DFT results

According to PET-OMAD-S (machine-learned potential), ScPdIn5 in #123 has a bulk elastic modulus of 72 GPa.
According to PBEsol, WRuIr2 in Ama2 has an atomic volume of 14.1 A^3/atom.
At the r2SCAN+D3(BJ) level, NaHClBr in #8 (+1.5% biaxial strain in the (100) plane) shows a ΔE vs. the undeformed cell of -1.950 meV per atom and a mean in-plane stress (negative in compression) of -1.166 GPa.
At the DD-RSH-CAM level, perovskite KZnF3 shows a calculated bandgap of 10.52 eV.
At the SevenNet-l3i5 (machine-learned potential) level, Rb5InC2O6F2 in #6 shows a lowest zone-centre optic mode frequency (negative when imaginary) of -62.33 cm-1.
According to r2SCAN, TiCoIrAl in #47 has an enthalpy of formation of -0.80 eV per atom.
According to WC, 2H-YCuO2 (+1.6% biaxial strain in the (10-10) plane) has a ΔE vs. the undeformed cell of 5.600 meV per atom and a mean in-plane stress (negative in compression) of 4.008 GPa.
According to PBEsol, HfTi2GeO8 in P2/m has an atomic volume of 10.6 A^3/atom.